* Mg5 O8 Zn3 (space group #10), Li_Mg (site 2 of 3), 1 of 10 replaced: PET-OMat-S (machine-learned potential) ΔE_sub 2.40 eV
* Ge1 Ni1 Ru1 Si1 (space group #4): PBEsol V/N 12.6 Å^3/atom
* Al2 W1 Zn1 (space group #119), (1 0 0) slab, d_slab = 5.5 Å: r2SCAN+D3(BJ) E_surf 2.78 J/m2
* Ir1 O4 Rb4 (space group #12), (0 1 0) slab, d_slab = 9.7 Å: HSE03 ionisation energy 3.79 eV
* Au1 Ba1 Sn1 (space group #194), (11-20) slab, d_slab = 9.4 Å: rev-vdW-DF2 density of states N(E) averaged over approximately EF ± 0.2 eV 1.084 states/eV per atom
* Ag8 Cu1 (space group #2), (1 0 0) slab, d_slab = 9.4 Å: r2SCAN+SOC density of states N(E) averaged over approximately EF ± 0.2 eV 0.265 states/eV per atom
* Al5 As6 In1 (space group #6): PET-MAD-S 1.6 (machine-learned potential) aggregate shear-wave velocity VS 3.003 km s⁻¹, Debye characteristic temperature from elastic data 345.9 K
* As1 In6 P4 Sb1 (space group #6): PET-OMat-S (machine-learned potential) V/N 28.5 Å^3/atom
* Ge1 Ir1 Ti1 (space group #187): MACE-MPA-0 (machine-learned potential) V/N 15.1 Å^3/atom
* ScCr2Ga4 (space group I4/mmm), (101) surface, 3.9 Å film: r2SCAN+rVV10 (remark: doubtful: the cell's symmetry or starting geometry may have kept it from a lower structure) magnetic moment per atom 0.15 μ_B/atom
* Pd1 Sb1 Sr1 (space group #109): TASK density of states N(E) averaged over approximately EF ± 0.2 eV 0.371 states/eV per atom
* As3 Ga4 In1 Sb2 (space group #160): PET-OMAD-S (machine-learned potential) (remark: without LO-TO splitting) maximum zone-center phonon frequency (no LO-TO splitting) 250 cm-1